{"formula": "GaSb", "sg": "#216", "case": "PKA on the Sb sublattice, E_PKA = 14.3 eV, one run, T = 0 K, 144 atoms, CN = 4 (Ga), initial velocity along [-0.2 -1 -0.57], 29° off the PKA→bonded neighbor vector, impact parameter b = 1.3 Å to Ga 2.3 Å ahead", "xc": "r2SCAN molecular dynamics", "PKA displacement magnitude Δr(t = 7.58 fs) [Å]": 0.36, "PKA displacement magnitude Δr(t = 10 fs) [Å]": 0.47, "PKA displacement magnitude Δr(t = 15.01 fs) [Å]": 0.69, "PKA displacement magnitude Δr(t = 23.38 fs) [Å]": 1.02, "PKA displacement magnitude Δr(t = 33.57 fs) [Å]": 1.33, "PKA displacement magnitude Δr(t = 52.34 fs) [Å]": 1.80}
{"formula": "reaction Ti(N(CH3)2)3(Cp)* → Ti(N(CH3)2)2(Cp)* + N(CH3)2* on Si-terminated C54-TiSi2(111) precovered with 3.3 N(CH3)2 per nm²", "case": "1.82 nm² of surface per periodic cell", "xc": "r2SCAN+rVV10//rev-vdW-DF2", "remark": "the same calculation in rev-vdW-DF2 missed its lab check on clean surfaces' barriers; it binds differently on the clean surface", "transition-state energy relative to that on the clean surface, both referenced to the gas phase [eV]": 1.68}
{"formula": "dissociation of adsorbed (CH3)3CNH2 into adsorbed (CH3)3CNH and H on Mo(110) with 2.3 preadsorbed Cp ligands per nm²", "case": "1.75 nm² of surface per periodic cell", "xc": "harmonic transition-state theory on rev-vdW-DF2", "remark": "this method missed its lab check on clean surfaces' barriers; may be too fast, as any rise to the separated fragments isn't counted", "log10(kf/s⁻¹) at 200 °C": 7.2, "log10(kf/s⁻¹) at 300 °C": 8.2, "log10(kf/s⁻¹) at 400 °C": 8.9}
{"formula": "GaN", "case": "complex formed by calcium substituting for gallium and manganese substituting for gallium (Ca(Ga)–Mn(Ga)), charge +1, spin 1, about Cs symmetry, nucleus: N with 1 Mn at 1.82 Å and 3 Ga at 2.02 to 2.03 Å, 1.82 Å from the atom with the most spin, mean of 2 alike", "xc": "r2SCAN on HSE06 geometries", "¹⁴N nuclear quadrupole coupling constant [MHz]": 0.94, "site spin magnetisation (Voronoi-cell integration) [electrons]": -0.010}
{"formula": "saturated AlN(10-10) with one Al–NH2 bond per topmost Al and one N–H bond per topmost N", "case": "band of the bend of NH bonded to three Al (the highest in wavenumber of 4 such; one mode per cell) at the reacting site before the step N-H* + N-Hf(NH2)3* → (N)2Hf(NH2)2* + NH3 (earlier: HfCl4 binds at N-H and loses Cl as HCl, then NH3 replaces the grafted group's Cl with NH2, releasing HCl (three times)), cell covering 0.9 square nanometres", "xc": "GGA-PBEsol", "remark": "not checked against measurements; another conformer than in r2SCAN+rVV10; rough, from few k-points", "per-cell infrared absorption intensity summed over x and y in the surface plane [km/mol]": 48}
{"formula": "WO2(C2H5)Cl* → WO2Cl* + C2H5* on W(110)", "xc": "r2SCAN+rVV10//rev-vdW-DF2", "remark": "this method puts whole depositions too far uphill", "ΔE of reaction with adsorbates at infinite separation [eV]": -0.70}
{"formula": "aminated (001) surface of monoclinic HfO2 with 3.8 bridging NH2 and 3.8 bridging OH groups per nm²", "case": "surface Hf atom (bonded to 5 O and N, and to O of the adsorbate; 1.2 Å below the adsorbate-free surface's top heavy atom) beside reacted hexafluoroacetylacetone (enol) (split into C5HF6O2 (on Hf) and H (on O)), at a coverage of 0.95/nm²", "xc": "HSE06 ΔSCF on r2SCAN+rVV10 geometries", "remark": "its lab check passed, but had no case like this; the surface is metastable, as it has a lower form; its calibration, in a metal, may not carry over; other products may be lower; less sure for a transition metal in a compound", "binding energy Eb of the hafnium 4f7/2 level with respect to the vacuum level of the surface without adsorbates (calibrated to one measured line) [eV]": 21.07}
{"formula": "0.9 HCl nm⁻² on initially bare 4H-SiC(11-20)", "case": "simulation cell with a 1.07 nm² cross-section parallel to the surface", "xc": "r2SCAN+rVV10", "broken back-bond count per simulation cell": 0}